Relaxed structures from a DFT study of these cases, among others:
- the reaction OH(surface) + HCl(g) → Cl(surface) + H2O(g) on hydroxylated monoclinic ZrO2(001), with 7.5 bridging OH per nm², after replacing 0.9 OH per nm² by Cl
- the reaction OH(surface) + 1/2 Cl2(g) → Cl(surface) + 1/2 O2(g) + 1/2 H2(g) on hydroxylated monoclinic ZrO2(001), with 7.5 bridging OH per nm², after replacing 0.9 OH per nm² by Cl
- the reaction OH(surface) + HCl(g) → Cl(surface) + H2O(g) on hydroxylated monoclinic ZrO2(001), with 7.5 bridging OH per nm², after replacing 1.9 OH per nm² by Cl
- the reaction OH(surface) + 1/2 Cl2(g) → Cl(surface) + 1/2 O2(g) + 1/2 H2(g) on hydroxylated monoclinic ZrO2(001), with 7.5 bridging OH per nm², after replacing 1.9 OH per nm² by Cl
- the reaction OH(surface) + HCl(g) → Cl(surface) + H2O(g) on hydroxylated monoclinic ZrO2(001), with 7.5 bridging OH per nm², after replacing 3.7 OH per nm² by Cl
- the reaction OH(surface) + 1/2 Cl2(g) → Cl(surface) + 1/2 O2(g) + 1/2 H2(g) on hydroxylated monoclinic ZrO2(001), with 7.5 bridging OH per nm², after replacing 3.7 OH per nm² by Cl
- the reaction OH(surface) + HCl(g) → Cl(surface) + H2O(g) on hydroxylated monoclinic ZrO2(001), with 7.5 bridging OH per nm², after replacing 5.6 OH per nm² by Cl
- the reaction OH(surface) + 1/2 Cl2(g) → Cl(surface) + 1/2 O2(g) + 1/2 H2(g) on hydroxylated monoclinic ZrO2(001), with 7.5 bridging OH per nm², after replacing 5.6 OH per nm² by Cl

They can include metastable forms and reference structures, such as a clean host or a free molecule. Learned potentials proposed many of the starting structures, and made any amorphous part.

The surface at one coverage (ClH15O71Zr32), relaxed in r2SCAN+rVV10 with the first 36 atoms held:
119
Lattice="10.2553 0 0 0 10.4642 0 0 0 31" pbc="T T F"
H 3.344 1.965 2.001
H 8.471 1.965 2.001
H 3.344 7.197 2
H 8.47 7.197 2.002
O 3.894 1.322 2.456
O 9.021 1.323 2.457
O 3.893 6.554 2.456
O 9.021 6.554 2.457
H 0.603 0.282 2.557
H 5.73 0.278 2.562
H 0.602 5.511 2.561
H 5.73 5.51 2.561
O 4.349 3.903 2.783
O 9.478 3.904 2.783
O 4.349 9.136 2.783
O 9.477 9.136 2.783
O 1.222 0.825 3.076
O 6.349 0.824 3.077
O 1.222 6.057 3.077
O 6.349 6.056 3.077
Zr 3.026 5.014 3.702
Zr 8.153 5.014 3.702
Zr 3.026 10.246 3.702
Zr 8.154 10.246 3.702
Zr 5.121 2.435 3.93
Zr 10.249 2.435 3.93
Zr 5.122 7.667 3.93
Zr 10.249 7.667 3.93
O 1.74 3.493 4.247
O 6.868 3.492 4.246
O 1.74 8.725 4.247
O 6.868 8.724 4.247
O 3.649 1.244 5.036
O 8.777 1.244 5.037
O 3.649 6.476 5.036
O 8.777 6.476 5.036
O 4.069 3.924 5.335
O 9.196 3.923 5.337
O 4.065 9.156 5.348
O 9.198 9.157 5.336
O 0.859 1.642 5.847
O 0.858 6.876 5.847
O 5.988 6.875 5.844
O 5.984 1.642 5.852
Zr 2.498 2.799 6.239
Zr 7.625 2.797 6.241
Zr 2.492 8.033 6.247
Zr 7.623 8.035 6.238
Zr 4.756 0.224 6.681
Zr 9.891 0.22 6.675
Zr 4.759 5.456 6.67
Zr 9.886 5.452 6.672
O 1.317 4.288 6.986
O 6.444 4.287 6.987
O 1.322 9.522 6.998
O 6.443 9.523 6.99
O 3.19 1.343 7.628
O 8.322 1.337 7.631
O 3.191 6.574 7.625
O 8.317 6.572 7.625
O 3.662 3.885 7.915
O 8.789 3.878 7.92
O 8.79 9.113 7.914
O 3.658 9.12 7.96
O 0.404 0.916 8.574
O 5.529 0.924 8.578
O 0.398 6.152 8.565
O 5.527 6.155 8.563
Zr 2.094 4.998 8.871
Zr 7.222 4.993 8.873
Zr 2.093 10.223 8.902
Zr 7.222 10.224 8.879
Zr 4.353 2.438 9.3
Zr 9.478 2.419 9.311
Zr 4.356 7.648 9.322
Zr 9.471 7.656 9.296
O 0.886 3.546 9.673
O 6.014 3.558 9.68
O 0.9 8.758 9.675
O 6.021 8.764 9.664
O 2.793 1.294 10.216
O 7.897 1.291 10.228
O 2.773 6.532 10.214
O 7.901 6.521 10.217
O 3.216 3.989 10.496
O 8.346 3.974 10.505
O 8.358 9.206 10.493
O 3.21 9.205 10.607
O 5.069 1.815 11.335
O 10.215 1.756 11.32
O 5.083 6.987 11.323
O 10.198 6.999 11.308
Zr 1.719 2.789 11.608
Zr 6.863 2.791 11.621
Zr 1.691 7.97 11.617
Zr 6.859 8.007 11.602
Zr 8.936 0.217 11.858
Zr 3.853 0.265 11.858
Zr 3.807 5.445 11.859
Zr 8.934 5.445 11.858
O 5.741 9.738 12.269
O 0.507 4.427 12.409
O 5.648 4.43 12.425
O 0.536 9.662 12.404
O 2.37 6.46 12.734
O 2.468 1.322 12.767
O 7.636 1.349 12.797
H 1.138 5.041 12.843
O 7.618 6.56 12.787
H 6.255 4.996 12.937
H 6.298 10.227 12.9
H 1.146 10.274 12.86
O 2.97 3.881 13.073
O 8.087 3.909 13.091
O 8.095 9.126 13.078
H 3.498 3.236 13.549
H 8.616 3.26 13.562
H 8.603 8.491 13.589
Cl 3.166 9.049 13.681

The surface at one coverage (Cl2H14O70Zr32), relaxed in r2SCAN+rVV10 with the first 36 atoms held:
118
Lattice="10.2553 0 0 0 10.4642 0 0 0 31" pbc="T T F"
H 3.344 1.965 2.001
H 8.471 1.965 2.001
H 3.344 7.197 2
H 8.47 7.197 2.002
O 3.894 1.322 2.456
O 9.021 1.323 2.457
O 3.893 6.554 2.456
O 9.021 6.554 2.457
H 0.603 0.282 2.557
H 5.73 0.278 2.562
H 0.602 5.511 2.561
H 5.73 5.51 2.561
O 4.349 3.903 2.783
O 9.478 3.904 2.783
O 4.349 9.136 2.783
O 9.477 9.136 2.783
O 1.222 0.825 3.076
O 6.349 0.824 3.077
O 1.222 6.057 3.077
O 6.349 6.056 3.077
Zr 3.026 5.014 3.702
Zr 8.153 5.014 3.702
Zr 3.026 10.246 3.702
Zr 8.154 10.246 3.702
Zr 5.121 2.435 3.93
Zr 10.249 2.435 3.93
Zr 5.122 7.667 3.93
Zr 10.249 7.667 3.93
O 1.74 3.493 4.247
O 6.868 3.492 4.246
O 1.74 8.725 4.247
O 6.868 8.724 4.247
O 3.649 1.244 5.036
O 8.777 1.244 5.037
O 3.649 6.476 5.036
O 8.777 6.476 5.036
O 4.071 3.924 5.334
O 9.194 3.924 5.345
O 4.071 9.156 5.334
O 9.194 9.156 5.345
O 5.984 1.647 5.85
O 5.984 6.879 5.849
O 0.857 1.646 5.851
O 0.856 6.878 5.851
Zr 2.497 2.802 6.238
Zr 7.621 2.801 6.246
Zr 2.497 8.034 6.238
Zr 7.621 8.033 6.245
Zr 4.763 0.218 6.672
Zr 9.884 0.226 6.677
Zr 4.763 5.45 6.672
Zr 9.884 5.458 6.677
O 1.319 4.295 6.982
O 6.454 4.295 6.99
O 1.319 9.527 6.982
O 6.454 9.527 6.99
O 3.194 1.34 7.627
O 8.319 1.347 7.625
O 3.194 6.572 7.627
O 8.319 6.579 7.625
O 3.664 3.879 7.912
O 3.664 9.111 7.912
O 8.787 3.893 7.951
O 8.787 9.126 7.951
O 0.397 0.917 8.576
O 5.527 0.906 8.572
O 0.397 6.149 8.576
O 5.527 6.138 8.572
Zr 2.095 4.989 8.874
Zr 7.221 4.994 8.896
Zr 2.095 10.222 8.874
Zr 7.22 10.226 8.896
Zr 4.343 2.417 9.295
Zr 9.485 2.429 9.309
Zr 4.343 7.649 9.295
Zr 9.485 7.661 9.309
O 0.903 3.529 9.654
O 6.036 3.514 9.66
O 6.036 8.746 9.66
O 0.904 8.761 9.653
O 2.77 1.283 10.221
O 7.921 1.298 10.206
O 2.77 6.515 10.221
O 7.921 6.53 10.206
O 3.235 3.967 10.492
O 3.235 9.199 10.492
O 8.34 3.982 10.597
O 8.34 9.214 10.597
O 5.073 1.758 11.299
O 10.195 1.807 11.329
O 5.073 6.99 11.299
O 10.195 7.039 11.33
Zr 6.813 2.746 11.61
Zr 1.743 2.782 11.606
Zr 1.743 8.015 11.607
Zr 6.813 7.978 11.61
Zr 3.805 0.207 11.859
Zr 8.977 0.259 11.86
Zr 3.805 5.439 11.859
Zr 8.977 5.491 11.86
O 0.622 4.509 12.264
O 0.623 9.742 12.264
O 5.654 4.426 12.389
O 5.655 9.658 12.389
O 7.482 1.221 12.709
O 7.482 6.453 12.709
O 2.515 1.348 12.793
H 6.282 5.08 12.774
O 2.516 6.581 12.793
H 6.282 10.313 12.773
H 1.168 5 12.903
H 1.169 10.236 12.899
O 2.968 3.9 13.083
O 2.969 9.132 13.083
H 3.472 3.263 13.596
H 3.473 8.495 13.596
Cl 8.309 3.791 13.661
Cl 8.309 9.023 13.661

The surface at one coverage (Cl4H12O68Zr32), relaxed in r2SCAN+rVV10 with the first 36 atoms held:
116
Lattice="10.2553 0 0 0 10.4642 0 0 0 31" pbc="T T F"
H 3.344 1.965 2.001
H 8.471 1.965 2.001
H 3.344 7.197 2
H 8.47 7.197 2.002
O 3.894 1.322 2.456
O 9.021 1.323 2.457
O 3.893 6.554 2.456
O 9.021 6.554 2.457
H 0.603 0.282 2.557
H 5.73 0.278 2.562
H 0.602 5.511 2.561
H 5.73 5.51 2.561
O 4.349 3.903 2.783
O 9.478 3.904 2.783
O 4.349 9.136 2.783
O 9.477 9.136 2.783
O 1.222 0.825 3.076
O 6.349 0.824 3.077
O 1.222 6.057 3.077
O 6.349 6.056 3.077
Zr 3.026 5.014 3.702
Zr 8.153 5.014 3.702
Zr 3.026 10.246 3.702
Zr 8.154 10.246 3.702
Zr 5.121 2.435 3.93
Zr 10.249 2.435 3.93
Zr 5.122 7.667 3.93
Zr 10.249 7.667 3.93
O 1.74 3.493 4.247
O 6.868 3.492 4.246
O 1.74 8.725 4.247
O 6.868 8.724 4.247
O 3.649 1.244 5.036
O 8.777 1.244 5.037
O 3.649 6.476 5.036
O 8.777 6.476 5.036
O 4.072 3.922 5.336
O 9.199 3.923 5.336
O 4.075 9.156 5.335
O 9.203 9.156 5.336
O 0.84 1.68 5.869
O 5.97 1.677 5.865
O 0.843 6.908 5.869
O 5.972 6.904 5.865
Zr 2.497 2.808 6.241
Zr 7.624 2.807 6.24
Zr 2.492 8.05 6.24
Zr 7.619 8.049 6.24
Zr 4.771 0.214 6.669
Zr 9.899 0.214 6.669
Zr 4.767 5.445 6.665
Zr 9.894 5.445 6.666
O 1.356 4.335 6.943
O 6.481 4.332 6.945
O 1.371 9.597 6.926
O 6.497 9.592 6.929
O 3.193 1.347 7.64
O 8.321 1.348 7.639
O 3.189 6.58 7.634
O 8.317 6.581 7.635
O 3.668 3.881 7.937
O 8.795 3.882 7.936
O 3.672 9.123 7.927
O 8.8 9.123 7.929
O 0.381 0.86 8.595
O 5.514 0.867 8.589
O 0.376 6.083 8.573
O 5.509 6.091 8.567
Zr 2.103 4.994 8.882
Zr 7.23 4.994 8.884
Zr 2.121 10.258 8.888
Zr 7.251 10.259 8.887
Zr 4.328 2.389 9.302
Zr 9.455 2.393 9.3
Zr 4.322 7.617 9.263
Zr 9.452 7.618 9.265
O 0.992 8.649 9.474
O 6.11 8.664 9.486
O 0.972 3.434 9.556
O 6.094 3.441 9.563
O 2.8 6.461 10.244
O 7.926 6.463 10.246
O 2.822 1.241 10.254
O 7.949 1.245 10.253
O 3.258 3.949 10.583
O 8.383 3.952 10.583
O 3.296 9.175 10.584
O 8.418 9.179 10.587
O 5.118 6.976 11.188
O 10.241 6.99 11.192
O 5.104 1.775 11.275
O 10.226 1.789 11.277
Zr 1.621 8.104 11.449
Zr 6.74 8.109 11.452
Zr 1.63 2.921 11.558
Zr 6.762 2.914 11.561
Zr 9.107 5.432 11.849
Zr 4.03 0.169 11.874
Zr 9.171 0.171 11.868
Zr 3.984 5.422 11.851
O 0.689 9.691 12.037
O 0.577 4.496 12.074
O 5.704 4.48 12.093
O 5.796 9.673 12.08
O 2.525 1.433 12.773
O 7.654 1.419 12.775
O 2.754 6.944 12.813
O 7.889 6.966 12.819
H 2.459 1.382 13.732
H 7.605 1.364 13.735
H 2.974 7.341 13.669
H 8.126 7.379 13.662
Cl 3.071 4.095 13.766
Cl 8.215 4.091 13.762
Cl 3.533 9.566 14.091
Cl 8.757 9.588 14.109

The surface at one coverage (Cl6H10O66Zr32), relaxed in r2SCAN+rVV10 with the first 36 atoms held:
114
Lattice="10.2553 0 0 0 10.4642 0 0 0 31" pbc="T T F"
H 3.344 1.965 2.001
H 8.471 1.965 2.001
H 3.344 7.197 2
H 8.47 7.197 2.002
O 3.894 1.322 2.456
O 9.021 1.323 2.457
O 3.893 6.554 2.456
O 9.021 6.554 2.457
H 0.603 0.282 2.557
H 5.73 0.278 2.562
H 0.602 5.511 2.561
H 5.73 5.51 2.561
O 4.349 3.903 2.783
O 9.478 3.904 2.783
O 4.349 9.136 2.783
O 9.477 9.136 2.783
O 1.222 0.825 3.076
O 6.349 0.824 3.077
O 1.222 6.057 3.077
O 6.349 6.056 3.077
Zr 3.026 5.014 3.702
Zr 8.153 5.014 3.702
Zr 3.026 10.246 3.702
Zr 8.154 10.246 3.702
Zr 5.121 2.435 3.93
Zr 10.249 2.435 3.93
Zr 5.122 7.667 3.93
Zr 10.249 7.667 3.93
O 1.74 3.493 4.247
O 6.868 3.492 4.246
O 1.74 8.725 4.247
O 6.868 8.724 4.247
O 3.649 1.244 5.036
O 8.777 1.244 5.037
O 3.649 6.476 5.036
O 8.777 6.476 5.036
O 4.078 3.92 5.332
O 9.204 3.923 5.315
O 4.074 9.153 5.344
O 9.206 9.159 5.322
O 0.825 1.725 5.889
O 5.963 1.673 5.866
O 5.979 6.902 5.859
O 0.82 6.952 5.925
Zr 7.617 2.8 6.218
Zr 7.622 8.05 6.225
Zr 2.514 2.805 6.253
Zr 2.482 8.075 6.282
Zr 9.915 0.214 6.649
Zr 9.913 5.416 6.648
Zr 4.757 0.205 6.682
Zr 4.76 5.449 6.663
O 6.472 4.327 6.939
O 1.411 4.385 6.914
O 6.51 9.597 6.925
O 1.414 9.671 6.902
O 8.324 1.349 7.631
O 8.343 6.588 7.62
O 3.207 1.348 7.664
O 3.183 6.574 7.672
O 3.698 3.885 7.929
O 8.794 3.872 7.851
O 3.691 9.138 7.946
O 8.832 9.122 7.898
O 5.521 6.109 8.549
O 0.351 0.828 8.589
O 5.564 0.885 8.582
O 0.292 5.899 8.651
Zr 7.248 5.02 8.835
Zr 2.121 4.997 8.899
Zr 7.282 10.258 8.861
Zr 2.069 10.244 8.974
Zr 9.494 2.44 9.218
Zr 9.522 7.61 9.194
O 1.204 8.334 9.189
Zr 4.381 2.397 9.28
Zr 4.306 7.634 9.272
O 1.1 3.316 9.439
O 6.127 8.654 9.45
O 6.138 3.477 9.602
O 7.976 6.456 10.244
O 8.017 1.242 10.269
O 2.918 1.287 10.276
O 8.461 3.962 10.418
O 2.792 6.478 10.356
O 3.341 3.962 10.547
O 8.456 9.168 10.521
O 3.392 9.157 10.624
O 0.928 9.993 10.904
O 5.197 6.879 11.138
O 10.233 7.105 11.172
O 5.228 1.753 11.288
O 10.186 1.97 11.262
Zr 1.643 8.138 11.347
Zr 6.782 8.07 11.357
Zr 1.746 2.838 11.485
Zr 6.901 2.916 11.532
Zr 9.446 0.169 11.634
Zr 9.247 5.36 11.719
O 0.749 4.569 11.837
Zr 4.156 0.219 11.941
Zr 4.073 5.367 11.865
O 5.822 9.563 12.038
O 5.722 4.382 12.156
O 2.317 1.206 12.704
O 8.251 3.976 12.945
Cl 7.793 1.083 13.346
Cl 3.005 7.258 13.346
Cl 7.917 6.956 13.374
Cl 0.203 9.199 13.5
Cl 3.009 3.904 13.646
H 2.381 1.231 13.669
H 7.88 4.162 13.812
Cl 4.321 0.121 14.384

The surface at one coverage (Cl8H8O64Zr32), relaxed in r2SCAN+rVV10 with the first 36 atoms held:
112
Lattice="10.2553 0 0 0 10.4642 0 0 0 31" pbc="T T F"
H 3.344 1.965 2.001
H 8.471 1.965 2.001
H 3.344 7.197 2
H 8.47 7.197 2.002
O 3.894 1.322 2.456
O 9.021 1.323 2.457
O 3.893 6.554 2.456
O 9.021 6.554 2.457
H 0.603 0.282 2.557
H 5.73 0.278 2.562
H 0.602 5.511 2.561
H 5.73 5.51 2.561
O 4.349 3.903 2.783
O 9.478 3.904 2.783
O 4.349 9.136 2.783
O 9.477 9.136 2.783
O 1.222 0.825 3.076
O 6.349 0.824 3.077
O 1.222 6.057 3.077
O 6.349 6.056 3.077
Zr 3.026 5.014 3.702
Zr 8.153 5.014 3.702
Zr 3.026 10.246 3.702
Zr 8.154 10.246 3.702
Zr 5.121 2.435 3.93
Zr 10.249 2.435 3.93
Zr 5.122 7.667 3.93
Zr 10.249 7.667 3.93
O 1.74 3.493 4.247
O 6.868 3.492 4.246
O 1.74 8.725 4.247
O 6.868 8.724 4.247
O 3.649 1.244 5.036
O 8.777 1.244 5.037
O 3.649 6.476 5.036
O 8.777 6.476 5.036
O 4.079 3.927 5.322
O 9.207 3.927 5.322
O 4.083 9.152 5.317
O 9.21 9.152 5.317
O 0.823 1.72 5.928
O 5.951 1.72 5.927
O 0.814 6.962 5.894
O 5.942 6.96 5.893
Zr 2.505 8.029 6.237
Zr 7.633 8.028 6.236
Zr 2.489 2.846 6.263
Zr 7.616 2.846 6.263
Zr 4.785 0.182 6.643
Zr 9.913 0.183 6.643
Zr 4.766 5.441 6.661
Zr 9.894 5.44 6.661
O 1.421 4.452 6.886
O 6.548 4.451 6.886
O 1.417 9.618 6.908
O 6.544 9.616 6.908
O 3.225 1.344 7.635
O 8.353 1.345 7.635
O 3.204 6.585 7.658
O 8.332 6.585 7.658
O 3.719 3.902 7.888
O 8.846 3.902 7.888
O 3.704 9.105 7.874
O 8.831 9.104 7.873
O 0.317 0.661 8.646
O 5.446 0.663 8.643
O 0.381 6.069 8.598
O 5.511 6.072 8.598
Zr 2.1 5.014 8.929
Zr 7.227 5.013 8.93
Zr 2.149 10.254 8.864
Zr 7.278 10.255 8.861
O 1.223 3.11 9.149
O 6.35 3.11 9.149
Zr 4.41 2.392 9.166
Zr 9.539 2.393 9.165
Zr 4.417 7.683 9.224
Zr 9.544 7.682 9.223
O 1.17 8.549 9.466
O 6.294 8.555 9.473
O 2.87 1.255 10.294
O 7.998 1.255 10.293
O 3.004 6.507 10.286
O 8.132 6.507 10.285
O 3.475 3.904 10.489
O 8.602 3.904 10.489
O 3.41 9.223 10.48
O 8.535 9.223 10.479
O 1.052 4.764 10.898
O 6.181 4.763 10.899
O 0.067 1.841 11.129
O 5.196 1.835 11.129
Zr 1.719 2.891 11.289
Zr 6.846 2.889 11.288
O 0.066 7.184 11.317
O 5.195 7.182 11.318
Zr 1.833 8.107 11.479
Zr 6.96 8.11 11.482
Zr 4.416 5.376 11.605
Zr 9.542 5.376 11.604
Zr 4.193 0.178 11.747
Zr 9.323 0.179 11.742
O 0.83 9.793 11.842
O 5.953 9.787 11.863
Cl 2.612 6.119 13.247
Cl 7.738 6.126 13.246
Cl 2.828 1.807 13.297
Cl 7.957 1.806 13.295
Cl 5.308 3.896 13.449
Cl 0.176 3.899 13.45
Cl 3.301 9.104 13.523
Cl 8.451 9.105 13.522
